Calculated properties

substitutional Ag on Si sites at the (011) twin boundary in C54 TiSi₂ (3.53 solute atoms nm⁻², cell setting with a shortest and c longest) was studied in PBEsol + Landauer transport (remark: the same calculation in r2SCAN missed its lab check on pure metals' clean boundaries; may not be converged), where its additional specific resistance due to the solute equals 1.04 fΩ m², its areal resistance equals 1.82 fΩ m², its 1 − T̄ (T̄ = mean electron transmission probability) equals 52.7 % and its Landauer G/A equals 0.2892 ×10¹⁵ S/m². Within LAK + Landauer transport, Ta at the Σ5 (210)[001] symmetric tilt grain boundary in fcc Cu (Cu-site substitution, solute areal density 1.17 nm⁻²) (remark: the same calculation in r2SCAN missed its lab check on pure metals' clean boundaries; may not be converged) is found to have an additional specific resistance due to the solute of 0.253 fΩ m², an areal resistance of 0.398 fΩ m², a 1 − T̄ (T̄ = mean electron transmission probability) of 31.5 % and a Landauer G/A of 0.7906 ×10¹⁵ S/m². Within LAK + Landauer transport, interstitial B at the Σ5 (210)[001] symmetric tilt grain boundary in CsCl-type NiAl (1.36 solute atoms per nm²) (remark: the same calculation in r2SCAN missed its lab check on pure metals' clean boundaries; may not be converged) is found to have an additional specific resistance due to the solute of 0.004 fΩ m², an areal resistance of 0.855 fΩ m², a 1 − T̄ (T̄ = mean electron transmission probability) of 46.4 % and a Landauer G/A of 0.5431 ×10¹⁵ S/m². Mn guest atoms at the symmetric (112̄1)[11̄00] tilt boundary of hcp Ru (Ru-site substitution, solute areal density 2.39 nm⁻²) was studied in PBEsol + Landauer transport (remark: the same calculation in r2SCAN missed its lab check on pure metals' clean boundaries; the functionals differ widely on the added resistance; what a magnetic solute adds depends strongly on the functional; may not be converged), where its additional specific resistance due to the solute equals 0.048 fΩ m², its areal resistance equals 0.446 fΩ m², its 1 − T̄ (T̄ = mean electron transmission probability) equals 41.0 % and its Landauer G/A equals 0.9205 ×10¹⁵ S/m². substitutional C (Si site) at the (110) twin boundary of NiSi in the MnP structure (1.47 solute atoms/nm²) was studied in LAK + Landauer transport (remark: the same calculation in r2SCAN missed its lab check on pure metals' clean boundaries), where its additional specific resistance due to the solute equals 0.38 fΩ m², its areal resistance equals 1.57 fΩ m², its 1 − T̄ (T̄ = mean electron transmission probability) equals 48.4 % and its Landauer G/A equals 0.3092 ×10¹⁵ S/m². the bcc-Mo Σ19 (116)[11̄0] symmetric tilt grain boundary containing Si (Mo-site substitution, solute areal density 3.27 nm⁻²) was studied in LAK + Landauer transport (remark: the same calculation in r2SCAN missed its lab check on pure metals' clean boundaries; may not be converged; the boundary changed form in its last relaxation), where its additional specific resistance due to the solute equals 0.141 fΩ m², its areal resistance equals 1.04 fΩ m², its 1 − T̄ (T̄ = mean electron transmission probability) equals 55.4 % and its Landauer G/A equals 0.5338 ×10¹⁵ S/m². Ag substituting for Ru at the Σ5 (310)[001] symmetric tilt grain boundary in CsCl-type RuAl (3.55 solute atoms per nm²) was studied in LAK + Landauer transport (remark: the same calculation in r2SCAN missed its lab check on pure metals' clean boundaries; the solute hardly binds there; the solute's site lies off the boundary plane; may not be converged), where its additional specific resistance due to the solute equals -0.18 fΩ m², its areal resistance equals 2.39 fΩ m², its 1 − T̄ (T̄ = mean electron transmission probability) equals 75.7 % and its Landauer G/A equals 0.3164 ×10¹⁵ S/m². Within LAK + Landauer transport, interstitial B at the Σ9 (221)[1-10] symmetric tilt grain boundary in fluorite CoSi2 (0.79 solute atoms per nm²) (remark: the same calculation in r2SCAN missed its lab check on pure metals' clean boundaries; may not be converged) is found to have an additional specific resistance due to the solute of -0.15 fΩ m², an areal resistance of 1.90 fΩ m², a 1 − T̄ (T̄ = mean electron transmission probability) of 60.5 % and a Landauer G/A of 0.3185 ×10¹⁵ S/m².